{"formula": "tetragonal LaOCl", "sg": "P4/nmm", "case": "+1.5% biaxial strain in the (100) plane", "xc": "LAK", "conduction-band effective mass [m_0]": 0.81}
{"formula": "hexagonal TiO₂ (titanium dioxide)", "sg": "No. 180", "xc": "SCAN", "conduction-band effective mass [m_0]": 1.23, "expt.": "TiO2 (anatase, I41/amd): electron mass = 1 m_e (approximate)"}
{"formula": "Si3GeO8", "sg": "C2/m", "xc": "MS2", "conduction-band effective mass [m_0]": 0.43}
{"formula": "InGaO3", "sg": "R3c", "case": "+1.5% uniaxial strain along [0001]", "xc": "PBE+D3", "conduction-band effective mass [m_0]": 0.18}
{"formula": "orthorhombic Al₂GaN₃", "sg": "No. 21", "xc": "DFT-LDA", "remark": "doubtful", "conduction-band effective mass [m_0]": 0.37}
{"formula": "rhombohedral NbTaNa₂O₆", "sg": "No. 146", "case": "at 4 GPa", "xc": "revPBE", "conduction-band effective mass [m_0]": 0.72}
{"formula": "monoclinic MgSr₂B₂O₆", "sg": "No. 12", "case": "+0.75% biaxial strain in the (010) plane", "xc": "WC", "conduction-band effective mass [m_0]": 0.46}
{"formula": "rhombohedral NbKSe₃", "sg": "No. 160", "xc": "mBJ", "conduction-band effective mass [m_0]": 0.43}
{"formula": "LiF", "sg": "Fm-3m", "case": "at 10 GPa", "xc": "DFT (PBEsol)", "conduction-band effective mass [m_0]": 0.98}
{"formula": "cubic K₂PdF₆ (potassium hexafluoropalladate(IV))", "sg": "No. 225", "xc": "DFT (r2SCAN)", "conduction-band effective mass [m_0]": 1.96}
{"formula": "tetragonal SnTiBa₂O₆", "sg": "No. 123", "case": "+2.4% uniaxial strain along [001]", "xc": "LDA+U", "conduction-band effective mass [m_0]": 0.31}
{"formula": "orthorhombic Ta₂O₅ (tantalum pentoxide)", "sg": "No. 25", "case": "+2% biaxial strain in the (001) plane", "xc": "RPBE", "conduction-band effective mass [m_0]": 0.56}
{"formula": "tetragonal Zr₃HfSe₈", "sg": "No. 121", "xc": "DFT (PBEsol)", "conduction-band effective mass [m_0]": 0.20}
{"formula": "trigonal Zn₂SSe", "sg": "No. 156", "xc": "DFT (PBEsol)", "conduction-band effective mass [m_0]": 0.13}
{"formula": "orthorhombic GaSc₂N₃", "sg": "No. 71", "xc": "RPBE", "conduction-band effective mass [m_0]": 0.39}
{"formula": "Ti3N2O3", "sg": "Cm", "case": "-0.5% biaxial strain in the (010) plane", "xc": "DFT (r2SCAN)", "conduction-band effective mass [m_0]": 0.95}
{"formula": "Sc2AlN3", "sg": "Immm", "xc": "DFT (PBEsol)", "remark": "doubtful", "conduction-band effective mass [m_0]": 0.30}
{"formula": "orthorhombic Ta₂LiRbO₆", "sg": "No. 38", "case": "-3% biaxial strain in the (001) plane", "xc": "revPBE", "conduction-band effective mass [m_0]": 0.55}
{"formula": "monoclinic SnGe₃Si₂N₈", "sg": "No. 6", "xc": "DFT (PBE)", "conduction-band effective mass [m_0]": 0.29}
{"formula": "monoclinic Ge₃Si₃N₈", "sg": "No. 6", "case": "-1.5% uniaxial strain along [100]", "xc": "DFT (PBEsol)", "conduction-band effective mass [m_0]": 0.37}
{"formula": "paraelectric LiNbO3", "sg": "R-3c", "case": "+1% uniaxial strain along [1-100]", "xc": "optB88-vdW", "remark": "doubtful", "conduction-band effective mass [m_0]": 0.57}
{"formula": "Cu3In2AlO6", "sg": "C2/m", "xc": "DFT (PBE)", "conduction-band effective mass [m_0]": 0.52}
{"formula": "monoclinic SiO₂ (silica)", "sg": "No. 15", "xc": "DFT (PBEsol)", "conduction-band effective mass [m_0]": 0.55, "expt.": "SiO2 (amorphous): electron mass = 0.5 m_e (film, tunnelling effective mass, thermally grown thin oxide, Fowler-Nordheim tunnelling)"}
{"formula": "rhombohedral GaInS₃", "sg": "No. 161", "xc": "DFT (r2SCAN)", "conduction-band effective mass [m_0]": 0.10}